First-principles data

When La6MnGe2S14 (space group P3) is calculated with r2SCAN and PBEsol+U, the maximum longitudinal piezoelectric modulus e is 0.60 C/m², the maximum longitudinal piezoelectric strain coefficient is 13.3 pC/N, the max. shear d coefficient is 17.2 pC/N, the hydrostatic charge coefficient dh (absolute value) is 1.4 pC/N, the maximum g33 over all directions is 69.2 mV m/N and the (k_t²)_max is 2.0 %. When Nd2SiO4Se (space group Pbcm) is calculated with DFT (r2SCAN), the average vibrational frequency of the neodymium atoms is 131 cm^-1, the average vibrational frequency of the silicon atoms is 585 cm^-1, the average vibrational frequency of the oxygen atoms is 481 cm^-1 and the average vibrational frequency of the selenium atoms is 127 cm^-1. When Ba3SrSi2 (space group Pmc21) is calculated with HSE06 with spin–orbit coupling, the intrinsic electrical conductivity in the c direction divided by the relaxation time at 300 K is 9e-06 ×10¹⁸ per Ω m s, the intrinsic electrical conductivity in the c direction divided by the relaxation time at 600 K is 0.0097 ×10¹⁸ per Ω m s and the intrinsic electrical conductivity in the c direction divided by the relaxation time at 900 K is 0.14 ×10¹⁸ per Ω m s. We ran r2SCAN and r2SCAN+rVV10 on Rb2C6O4Br2·2H2O (space group P21/c) and found that its ε(0) is 5.4. We ran DFT (r2SCAN) on ZnGaON (space group Pmc21) and found that its root-mean-square displacement of Zn along one axis at 0 K is 0.041 Å, its root-mean-square displacement of Ga along one axis at 0 K is 0.036 Å, its root-mean-square displacement of O along one axis at 0 K is 0.052 Å and its root-mean-square displacement of N along one axis at 0 K is 0.050 Å. When p-type transport in Ag2CdSiSe3S (space group Cm) is calculated with HSE06 with spin–orbit coupling, the thermopower at 600 K for a doping level of 1e+18 cm⁻³ is 644 μV/K, the thermopower at 600 K for a doping level of 1e+19 cm⁻³ is 447 μV/K, the thermopower at 600 K for a doping level of 1e+20 cm⁻³ is 258 μV/K and the thermopower at 600 K for a doping level of 1e+21 cm⁻³ is 109 μV/K. When holes in Cs2SnSe3 (space group C2/m) is calculated with r2SCAN with spin–orbit coupling, the thermopower at 600 K for a doping level of 1e+18 cm⁻³ is 747 μV/K, the thermopower at 600 K for a doping level of 1e+19 cm⁻³ is 549 μV/K, the thermopower at 600 K for a doping level of 1e+20 cm⁻³ is 351 μV/K and the thermopower at 600 K for a doping level of 1e+21 cm⁻³ is 154 μV/K. When BaSr4Te5 (space group I4/mmm) (calculated at 300 K) is calculated with r2SCAN+rVV10, the phonon frequency at which cumulative κ_lat reaches 50% of the total is 54 cm^-1 and the phonon frequency at which cumulative κ_lat reaches 90% of the total is 88 cm^-1. We ran DFT (r2SCAN) on Sr2AgF6 (space group Cmce) (calculated at 300 K) and found that its phononic part of the thermal conductivity is 3.2 W/m·K, its kL (no isotope scattering) is 3.2 W/m·K, its lattice thermal conductivity of a polycrystal with 100 nm grains is 2.2 W/m·K, its phononic thermal diffusivity is 1.3 mm²/s, its isochoric volumetric heat capacity is 2.37 MJ/(m³ K) and its heat-capacity-weighted anharmonic linewidth (% of frequency) is 3.7. We ran r2SCAN+rVV10 on CsPuCl6 (space group P-31c) (remark: has imaginary modes) and found that its lowest phonon frequency ω_min (imaginary shown as negative) is -32 cm^-1 and its largest phonon frequency in the Brillouin zone is 331 cm^-1. We ran DFT (r2SCAN) on Ca2Al3O5(OH)3 (space group Cmce) and found that its largest phonon frequency in the Brillouin zone is 3817 cm^-1, its zone-center wavenumber νLO of the highest longitudinal mode is 3817 cm^-1, its average phonon frequency is 651 cm^-1, its Debye temperature ΘD based on the mean phonon frequency ⟨ω⟩ is 1249 K, its largest gap in the vibrational density of states (VDOS) is 2258 cm^-1 and its vibrational zero-point energy is 121.1 meV/atom. When Mg3Ti9O20 (space group P1) is calculated with hybrid DFT (HSE06), the electronic dielectric constant is 4.98, the refractive index n is 2.23, the n_max − n_min is 0.186, the sub-gap reflectivity R is 0.145 and the electronic polarisability is 50.1 Å³ per formula unit. We ran HSE06 with spin–orbit coupling on p-type transport in W2MoS6 (space group P3m1) and found that its thermopower at 600 K for a doping level of 1e+18 cm⁻³ is 536 μV/K, its thermopower at 600 K for a doping level of 1e+19 cm⁻³ is 339 μV/K, its thermopower at 600 K for a doping level of 1e+20 cm⁻³ is 153 μV/K and its thermopower at 600 K for a doping level of 1e+21 cm⁻³ is 61 μV/K. We ran DFT (r2SCAN) on Li3BS3 (space group Pnma) and found that its rms displacement of S along the a axis at 298 K is 0.140 Å, its b-axis RMS displacement of S at 298 K is 0.124 Å and its rms displacement of S along c at 298 K is 0.126 Å. When YBiSe3 (space group P21/m) (calculated at 600 K) is calculated with r2SCAN+rVV10, the median group velocity of heat-carrying phonons along the direction of highest thermal conductivity is 1.2 km/s and the τ_median of heat carriers along the axis of largest κ is 5.4 ps. When AgCu2PSe4 (space group I-42m) is calculated with DFT (r2SCAN), the mean on-site interatomic force constant (IFC) for Ag is 47 N/m, the mean on-site interatomic force constant (IFC) for Cu is 61 N/m, the mean on-site interatomic force constant (IFC) for P is 212 N/m and the mean on-site interatomic force constant (IFC) for Se is 128 N/m.